At the SCAN level, the (10-10) surface of wurtzite SiGe (space group P63mc) (16.9 Å film, hydrogen-capped) (remark: doubtful: it includes the strain energy of another functional's geometry) shows a γ (relative to bulk and molecular H₂) of 0.261 J m-2.
At the DFT (PBEsol) level, hexagonal-diamond Ge(101̄1) surface (7.7 Å film, hydrogen-capped) shows a γ (relative to bulk and molecular H₂) of 0.458 J m-2.
According to DFT (PBEsol), ordered Sn₀.₅Ge₀.₅(001) surface (space group Pmma) (6.2 Å film, hydrogen-capped) has a γ (relative to bulk and molecular H₂) of 0.769 J m-2.
At the DFT (PBEsol) level, wurtzite SiC(101̄0) surface (10.7 Å film, hydrogen-capped) shows a γ (relative to bulk and molecular H₂) of 0.010 J m-2.
At the revPBE level, Si(111) surface (18.8 Å film, hydrogen-capped) (remark: doubtful: it includes the strain energy of another functional's geometry) shows a γ (relative to bulk and molecular H₂) of 0.126 J m-2.
According to revPBE, a (101̄0) slab of hexagonal diamond (C) (8.7 Å film, hydrogen-capped) (remark: doubtful: it includes the strain energy of another functional's geometry) has a γ (relative to bulk and molecular H₂) of -0.588 J m-2.
According to PET-OMat-S (machine-learned potential), the (100) surface of Si3GeSn2 (space group Imm2) (8.2 Å film, hydrogen-capped) has a γ (relative to bulk and molecular H₂) of 0.154 J m-2.
At the DFT (PBEsol) level, the (010) surface of GeSi7 (space group Cmm2) (14.2 Å film, hydrogen-capped) (remark: doubtful: it includes the strain energy of another functional's geometry) shows a γ (relative to bulk and molecular H₂) of 0.430 J m-2.
At the DFT-LDA level, SnSi₅(100) surface (space group I4̄m2) (5.9 Å film, hydrogen-capped) (remark: doubtful: it includes the strain energy of another functional's geometry) shows a γ (relative to bulk and molecular H₂) of 0.062 J m-2.
According to DFT (PBE), ordered Sn₀.₇₅Ge₀.₂₅(112̄0) surface (space group P3m1) (6.8 Å film, hydrogen-capped) has a γ (relative to bulk and molecular H₂) of 0.398 J m-2.
At the DFT (PBEsol) level, hexagonal diamond Sn(101̄0) surface (8.0 Å film, hydrogen-capped) shows a γ (relative to bulk and molecular H₂) of 0.405 J m-2.
At the RPBE level, the (110) surface of Ge2Si3 (space group C2/m) (7.7 Å film, hydrogen-capped) (remark: doubtful: it includes the strain energy of another functional's geometry) shows a γ (relative to bulk and molecular H₂) of 0.143 J m-2.